Compound; Symmetry; System; Method; Remark; Result
gaseous Hf(OH)3⁺; -; singlet, cation of: trihydroxohafnium; ωB97X-D3(BJ); -; "centre-to-ligand Hf–O distance 1.876 Å; O–Hf–O valence angle 114 °"
cubic purple gold (AuAl2); #225; C_i, lowest-energy site, C coordinated by 4 Al and 1 Au; r2SCAN; rough, from a coarse k-mesh; relaxation volume 8.6 Å³